First-principles data

formula & space group & method & result \\
\hline
Ti3FeNi2 & P4/mmm, No. 123 & r2SCAN & unscreened plasma energy of free electrons 4.73 eV; least unscreened plasma energy over polarisations 3.80 eV; lowest plasmon 15.46 eV; sunlight absorbed by an opaque piece 44 %; daylight through a 10 nm film 25 %; width of hyperbolic range 0.00 eV \\
AmO2F2 & R-3m & r²SCAN+rVV10 & nearest neighbours (Am–O) 1.71 Å; nearest neighbours (Am–F) 2.39 Å \\
Ba5Pt2Au5 & C2/m, No. 12 & r2SCAN & electrons per atom (filled shells, Ba 5p) 6.0; band centre from the Fermi level (filled shells, Ba 5p) -14.01 eV; electrons per atom (filled shells, Pt 5d) 9.5; band centre from the Fermi level (filled shells, Pt 5d) -2.49 eV; electrons per atom (filled shells, Au 5d) 9.8; band centre from the Fermi level (filled shells, Au 5d) -4.50 eV \\
C12H9ClN2O4 & P-1 & r²SCAN+rVV10 & electron mass (at 2° from a) 0.87 m_e; electron mass (at 21° from [01−1]) 9.2 m_e; electron mass (at 13° from [1−1−1]) 17 m_e \\
ScHf2Pd4Si4 & Immm, No. 71 & r2SCAN & resistivity times mean free path along worst axis 36.5 ×10⁻¹⁶ Ω m² \\
Ti3Rh2Pd3 & P-62m & r2SCAN & field gradient Vzz (Pd) -3.83 ×10²¹ V/m²; field gradient's asymmetry (Pd) 0.08; quadrupole coupling size (Pd) 61.1 MHz; highest NQR line (Pd) 18.3 MHz \\
TaMnRu2 & P4/mmm, No. 123 & r2SCAN & plasma frequency 4.17 eV; rms Fermi velocity 4.92 ×10⁵ m/s; resistivity times mean free path 16.1 ×10⁻¹⁶ Ω m²; lowest plasma frequency 4.12 eV; highest plasma frequency 4.26 eV; resistivity times mean free path along best axis 15.6 ×10⁻¹⁶ Ω m² \\
Rh3AgIn4 & R-3m, No. 166 & r2SCAN & mean Bader charge (Rh) -0.74 e; mean Bader charge (Ag) -0.21 e; mean Bader charge (In) 0.61 e \\